First-principles data

GGA-PBEsol gives BeHgS2 (space group R3m) (+2.4% uniaxial strain along [0001]) a mean electron effective mass of 0.11 m_e. Measurements on AlAs (zincblende, F-43m) at ambient pressure find an electron mass of 0.35 m_e (X minimum). WC predicts that aluminum arsenide (AlAs) (pressure: 0.5 GPa) has a mean electron effective mass of 0.31 m_e. GGA-PBE gives ordered Mg0.5Zn0.5O (space group P-4m2) (+1.6% (100) biaxial strain, out-of-plane dimension fixed) a mean electron effective mass of 0.25 m_e. LDA predicts that cooperite (platinum(II) sulfide) (-0.75% uniaxial strain parallel to [001]) has a mean electron effective mass of 1.09 m_e. mBJ gives Zn3S2Se (space group I-4m2) a mean electron effective mass of 0.24 m_e. GFN1-xTB (tight binding) gives ordered Ge0.5Si0.5C (space group P-4m2) (-0.5% uniaxial strain parallel to [001]) a mean electron effective mass of 0.38 m_e. When SnO2 (rutile, P42/mnm) at ambient pressure is measured, the electron mass is 0.24 m_e. GGA-PBE gives rutile tin dioxide (pressure: 8 GPa) a mean electron effective mass of 0.20 m_e. WC gives GaAl3Sb4 (space group I-42m) a mean electron effective mass of 0.14 m_e.